Simulation summary

Calculations on an In(101) coating on C-terminated W2C(110) with r2SCAN+rVV10 yield a separation work of 1.86 J m-2, a work of adhesion (limited to the metal's work of cohesion) of 1.03 J m-2, a contact angle θ of 0 ° and an interfacial spacing d of 2.19 Å.
With r2SCAN+rVV10, we obtain for a tetragonal WB(001)/fcc Rh(100) stack an ideal work of separation (W_sep) of 5.22 J m-2, a minimum distance across the interface d_min of 2.01 Å and a contact potential difference Φ(film) − Φ(substrate) of -0.50 eV.